First-principles data

Calculations on the (010) surface of ZrTi5C6 (space group C2/m) (4.6 Å film) with HISS (remark: doubtful: it includes the strain energy of another functional's geometry) yield a surface energy of 4.43 J/m².
Calculations on hexagonal LaAg3Zn2 (10-10) (space group P63/mmc) (11.8 Å film) with r2SCAN+SOC (remark: doubtful: it includes the strain energy of another functional's geometry) yield a surface energy of 1.07 J/m².
Calculations on monoclinic TiNbAl6 (010) (space group C2/m) (5.7 Å film) with r²SCAN yield a surface energy of 2.08 J/m².
Calculations on monoclinic Cd2Hg2ZnS5 (010) (space group Cm) (8.1 Å film) with PBEsol yield a surface energy of 0.34 J/m².
With rev-vdW-DF2, we obtain for tetragonal HfTi2Ga2 (100) (space group P4/mbm) (7.2 Å film) (remark: doubtful: it includes the strain energy of another functional's geometry) a surface energy of 2.23 J/m².
Calculations on the (110) surface of Ga2SnTe (space group I-42d) (10.9 Å film) with PET-OMat-S (machine-learned potential) yield a surface energy of 0.37 J/m².
Calculations on the (100) facet of orthorhombic bismuth oxysulphide (Bi2O2S) (space group Pnnm) (5.7 Å film) with PBEsol yield a surface energy of 0.62 J/m².
With LDA, we obtain for the (10-10) surface of CdO (space group P63/mmc) (10.0 Å film) (remark: doubtful: it includes the strain energy of another functional's geometry) a surface energy of 1.10 J/m². In the lab, CdO (Fm-3m) shows a mean surface energy of 0.5 J/m² (rough surface enthalpy from heat of dissolution of powder, heat of solution calorimetry).
With rMS-RPBEl, we obtain for rhombohedral Nb2Mo3 (11-20) (space group R-3m) (9.0 Å film) (remark: doubtful: it includes the strain energy of another functional's geometry) a surface energy of 2.72 J/m².
Calculations on orthorhombic TaNb2Mo3 (110) (space group Amm2) (7.8 Å film) with PBEsol yield a surface energy of 3.14 J/m².
With HSE06, we obtain for the (10-10) surface of BaCrS3 (space group P63/mmc) (17.1 Å film) (remark: doubtful: it includes the strain energy of another functional's geometry) a surface energy of 0.22 J/m².
Calculations on hexagonal BaPdAs (11-20) (space group P-6m2) (6.5 Å film) with TM (remark: doubtful: it includes the strain energy of another functional's geometry) yield a surface energy of 0.97 J/m².